Compound & Symmetry & Case & Theory & Remark & Result \\
\hline
corundum (aluminum(III) oxide) & - & germanium–nitrogen complex (Ge_Al–N_O), charge +1, spin 1/2, about C1 symmetry, nucleus: Al with 5 O at 1.82 to 1.98 Å and 1 N at 2.05 Å, 2.05 Å from the atom with the most spin & r²SCAN on HSE06 geometries & - & Voronoi atomic spin population ρ 0.005 electrons \\
ZB indium monophosphide & - & phosphorus–silicon complex (P_In–Si_In), charge +2, spin 1/2, about Cs symmetry, nucleus: Si with 4 P at 2.28 to 2.30 Å, part of the defect, 2.28 Å from the atom with the most spin & DD-PBE0 on HSE06 geometries & - & Voronoi atomic spin population ρ 0.046 electrons \\
monoclinic hafnium(IV) oxide & P2_1/c & iridium in an interstitial position, charge +2, spin 1/2, about Ci symmetry, nucleus: Hf with 7 O at 2.04 to 2.23 Å, 7.03 Å from the atom with the most spin, mean of 2 alike & DD-PBE0 on HSE06 geometries & - & Voronoi atomic spin population ρ 0.000 electrons \\
hexagonal lanthanum sesquioxide & P-3m1 & germanium–germanium complex (Ge_La–Ge_La), charge +1, spin 1/2, about C1 symmetry, nucleus: La with 7 O at 2.34 to 2.76 Å, 3.44 Å from the atom with the most spin, mean of 2 alike & PBEsol on HSE06 geometries & this charge is never the stable one & Voronoi atomic spin population ρ 0.005 electrons \\
zinc blende Si0.5Ge0.5 & - & tin–vacancy complex (Sn_Ge–V_Si), an ordered alloy, charge -1, spin 1/2, about Cs symmetry, nucleus: Si with 3 Ge at 2.39 to 2.45 Å and 1 Sn at 2.73 Å, 4.25 Å from the atom with the most spin & DD-PBE0 on HSE06 geometries & sensitive to the k-mesh & Voronoi atomic spin population ρ -0.016 electrons \\
β-Si3N4 & P63/m & Hf on Si's site next to a vacancy of N, charge -2, spin 1/2, on the N site with 3 Si at a mean 1.74 Å, about Cs symmetry, nucleus: Hf with 3 N at 2.06 to 2.07 Å, part of the defect and with the most spin & PBEsol on HSE06 geometries & - & Voronoi atomic spin population ρ 0.421 electrons \\
α-quartz silicon(IV) oxide & P3_221 & zirconium–copper complex (Zr_Si–Cu_i), charge 0, spin 1/2, about C1 symmetry, nucleus: Si with 4 O at 1.59 to 1.62 Å, 4.74 Å from the atom with the most spin & r²SCAN on HSE06 geometries & this charge is never the stable one & Voronoi atomic spin population ρ 0.002 electrons \\
bixbyite In2O3 & Ia-3 & Ti on In's site next to Zn on In's site, charge +1, spin 1/2, on the In site with 6 O at a mean 2.19 Å and the In site with 6 O at a mean 2.19 Å, about C1 symmetry, nucleus: Ti with 6 O at 1.88 to 2.16 Å, part of the defect, 5.7 Å from the atom with the most spin & hybrid DFT (HSE06) & a lower, rearranged state exists & Voronoi atomic spin population ρ 0.000 electrons \\
germanium-I & - & sulfur–vacancy complex (S_Ge–V_Ge), at the measured lattice, charge -1, spin 1/2, about Cs symmetry, nucleus: Ge with 4 Ge at 2.46 to 2.53 Å, 2.53 Å from the atom with the most spin, mean of 2 alike & PBEsol on HSE06 geometries & probably depends on the cell's size; sensitive to the k-mesh & Voronoi atomic spin population ρ 0.054 electrons \\
4H-carborundum & P6_3mc & aluminum–fluorine complex (Al_Si–F_C), 4H polytype, charge +1, spin 1/2, on the hexagonal site of Si and the quasi-cubic site of C, about Cs symmetry, nucleus: C with 4 Si at 1.83 to 1.90 Å, 1.83 Å from the atom with the most spin, mean of 2 alike & r²SCAN on HSE06 geometries & this charge is never the stable one & Voronoi atomic spin population ρ 0.025 electrons \\
zinc-blende GaP & F-43m & O on P's site next to Si on Ga's site, charge +1, spin 1/2, about Cs symmetry, nucleus: P with 4 Ga at 2.33 to 2.37 Å, 2.33 Å from the atom with the most spin, mean of 2 alike & hybrid DFT (HSE06) & this charge is never the stable one & Voronoi atomic spin population ρ 0.038 electrons; Ns↑ − Ns↓ in the atom's PAW sphere 0.003 electrons; l = 1 component of the spin population in the atom's PAW sphere 0.013 electrons; atomic d spin population ρd (PAW sphere) 0.003 electrons \\
HfSiO4 & I41/amd & La on Hf's site next to interstitial H, charge +2, spin 1, about C1 symmetry, nucleus: La with 8 O at 2.33 to 2.47 Å and 1 H at 2.65 Å, part of the defect, 4.78 Å from the atom with the most spin & r²SCAN on HSE06 geometries & the defect's images may have set the spin's place & Voronoi atomic spin population ρ 0.010 electrons \\
zirconium(IV) silicate & I4_1/amd & aluminum–vacancy complex (Al_Si–V_O), charge 0, spin 1/2, about Cs symmetry, nucleus: O with 1 Al at 1.71 Å and 2 Zr at 2.12 to 2.14 Å, 1.71 Å from the atom with the most spin & r²SCAN on HSE06 geometries & - & Voronoi atomic spin population ρ 0.055 electrons \\
zinc blende gallium monoarsenide & F-43m & chromium incorporated on the gallium sublattice, charge -1, spin 2, about Cs symmetry, nucleus: Cr with 4 As at 2.48 to 2.51 Å, part of the defect and with the most spin & PBEsol on HSE06 geometries & - & Voronoi atomic spin population ρ 3.704 electrons \\
diamond cubic elemental silicon & Fd-3m & selenium–chlorine complex (Se_Si–Cl_i), charge 0, spin 1/2, about Cs symmetry, nucleus: Si with 3 Si at 2.34 to 2.35 Å and 1 Se at 2.41 Å, 4.15 Å from the atom with the most spin & hybrid DFT (HSE06) & probably depends on the cell's size; sensitive to the k-mesh & Voronoi atomic spin population ρ 0.058 electrons; Ns↑ − Ns↓ in the atom's PAW sphere 0.001 electrons; l = 1 component of the spin population in the atom's PAW sphere 0.016 electrons; atomic d spin population ρd (PAW sphere) 0.001 electrons \\
ordered Hf0.5Zr0.5O2 & Pc & chromium incorporated on the hafnium sublattice, polar orthorhombic phase, Hf and Zr in alternate (001) planes, charge +1, spin 1/2, about C1 symmetry, nucleus: Hf with 7 O at 2.09 to 2.26 Å, 3.55 Å from the atom with the most spin & PBEsol on HSE06 geometries & may be spin-contaminated & Voronoi atomic spin population ρ 0.004 electrons \\
wurtzite gallium mononitride & - & iron–fluorine complex (Fe_Ga–F_i), charge -1, spin 5/2, about Cs symmetry, nucleus: F with 1 Fe at 1.95 Å and 2 Ga at 1.99 Å, part of the defect, 1.95 Å from the atom with the most spin & hybrid DFT (HSE06) & - & Voronoi atomic spin population ρ 0.069 electrons; Ns↑ − Ns↓ in the atom's PAW sphere 0.004 electrons; l = 1 component of the spin population in the atom's PAW sphere 0.055 electrons \\
C & Fd-3m & As on C's site next to interstitial C, charge +2, spin 1/2, about Cs symmetry, nucleus: C with 3 C at 1.31 to 1.43 Å, part of the defect and with the most spin & r²SCAN on HSE06 geometries & - & Voronoi atomic spin population ρ 0.588 electrons \\
cubic yttrium sesquioxide & - & copper incorporated on the yttrium sublattice, charge +1, spin 1/2, on the Y site with 6 O at a mean 2.28 Å, about C1 symmetry, nucleus: Y with 6 O at 2.21 to 2.44 Å, 2.33 Å from the atom with the most spin & r²SCAN on HSE06 geometries & - & Voronoi atomic spin population ρ -0.008 electrons \\